Computed values

[r²SCAN] Cu2GaBS4 [I-4], (121) surface (remark: may be polar): E_surf = 0.73 J/m^2
[r²SCAN] Tl3Cu3Ta2S8 [C2], (100) surface: E_surf = 0.13 J/m^2
[r²SCAN] BaO₆SrTi₂ (100) surface [I4mm, #107]: E_surf = 1.15 J/m^2
[r²SCAN] Sr8Hf7WN16 [C2/m], (13-1) surface: E_surf = 0.99 J/m^2
[r²SCAN] AsBa₂MgP (101̄) surface [C2/m, #12]: E_surf = 0.61 J/m^2
[r²SCAN] Ag₅F₈La (112) surface [I4̄m2, #119]: E_surf = 0.44 J/m^2
[r²SCAN] K₂N₂Si (100) surface [Ibam, #72]: E_surf = 0.36 J/m^2
[RPBE] Al₂Pt₅Zn (111) surface [Cmmm, #65]: E_surf = 1.51 J/m^2
[r²SCAN+rVV10] Ba₂Ge₂Te₅ (100) surface [Pna2₁, #33]: E_surf = 0.48 J/m^2
[r²SCAN] Zr4Ni2N [Fd-3m], (111) surface, no spin: E_surf = 2.02 J/m^2
[r²SCAN] Si₁₁Y₈ (101̄0) surface [P6̄m2, #187]: E_surf = 0.60 J/m^2
[r²SCAN] BeCdSe₂ (102) surface [I4̄2d, #122]: E_surf = 0.42 J/m^2
[r²SCAN] Al₄W₁₁ (211) surface [P1̄, #2]: E_surf = 2.89 J/m^2
[r²SCAN+rVV10] BiHgP (112̄0) surface [P3m1, #156]: E_surf = 0.48 J/m^2
[r²SCAN+rVV10] Ba₂O₅Sc₂ (211) surface [Ima2, #46]: E_surf = 1.09 J/m^2
[r²SCAN+rVV10] AlGe₂La₂ (201̄) surface [C2/c, #15]: E_surf = 1.01 J/m^2